Computed values

Q: What does full matrix elements in PBEsol, on HSE06's bands give for BeTe (F-43m) (carriers: electrons)?
A: The full-matrix-element electron mobility is 430 cm² V⁻¹ s⁻¹.

Q: What does full matrix elements in PBEsol, on HSE06's bands give for ZnGa2SiSb4 (#121) (carriers: both) (remark: not converged)?
A: The full-matrix-element electron mobility is 4300 cm² V⁻¹ s⁻¹.

Q: What does full matrix elements in PBEsol, on HSE06's bands give for Mg3TeO6 (#146) (carriers: electrons)?
A: The full-matrix-element electron mobility is 130 cm² V⁻¹ s⁻¹.

Q: What does full matrix elements in PBEsol, on HSE06's bands give for zinc-blende GaAs (F-43m) (carriers: both)?
A: The full-matrix-element electron mobility is 15000 cm² V⁻¹ s⁻¹.

Q: What does full matrix elements in PBEsol, on HSE06's bands give for CuBe2BS4 (#121) (carriers: electrons)?
A: The full-matrix-element electron mobility is 550 cm² V⁻¹ s⁻¹.

Q: What does full matrix elements in PBEsol, on HSE06's bands give for YAg3Te3 (R-3) (remark: not converged)?
A: The full-matrix-element electron mobility is 200 cm² V⁻¹ s⁻¹.

Task: estimate the full matrix elements in PBEsol, on HSE06's bands result for Ge5S6 (#216) (carriers: both).
Answer: full-matrix-element electron mobility 530 cm² V⁻¹ s⁻¹

Task: estimate the full matrix elements in PBEsol, on HSE06's bands result for SnGeBr8 (F-43m) (carriers: electrons).
Answer: full-matrix-element electron mobility 77 cm² V⁻¹ s⁻¹

Task: estimate the full matrix elements in PBEsol, on HSE06's bands result for A-type Nd2O3 (carriers: electrons).
Answer: full-matrix-element electron mobility 31 cm² V⁻¹ s⁻¹

Q: What does full matrix elements in PBEsol, on HSE06's bands give for LiNbCoGa (#216) (carriers: electrons)?
A: The full-matrix-element electron mobility is 15 cm² V⁻¹ s⁻¹.

Q: What does full matrix elements in PBEsol, on HSE06's bands give for AlBP2 (#122) (carriers: electrons)?
A: The full-matrix-element electron mobility is 990 cm² V⁻¹ s⁻¹.

Task: estimate the full matrix elements in PBEsol, on HSE06's bands result for SiTe2 (I-42d) (carriers: electrons).
Answer: full-matrix-element electron mobility 64 cm² V⁻¹ s⁻¹

Q: What does full matrix elements in PBEsol, on HSE06's bands give for InGeSe (#164) (carriers: electrons)?
A: The full-matrix-element electron mobility is 4600 cm² V⁻¹ s⁻¹.

Q: What does full matrix elements in PBEsol, on HSE06's bands give for Cu2Al2Te3Se (C2)?
A: The full-matrix-element electron mobility is 1200 cm² V⁻¹ s⁻¹.

Task: estimate the full matrix elements in PBEsol, on HSE06's bands result for CuZn2AlSe4 (#121) (carriers: electrons).
Answer: full-matrix-element electron mobility 860 cm² V⁻¹ s⁻¹